Computed values

r2SCAN on r2SCAN+rVV10 geometries gives an Al atom (bonded to 3 Cl, and to 3 Cu of the surface) of intact adsorbed Al2Cl6 on clean Cu(111) (coverage 1.14 per nm²) (remark: partly dissociated, with a bond stretched by over 18%; at best metastable, as a reacted form is lower) a Bader charge of Al (ground state) of 1.97 e, a Bader charge of Al (with the core hole, counting its charge) of 1.50 e and an adsorbate's gain of Bader electrons with the core hole (which overstates the charge transfer) of 1.22.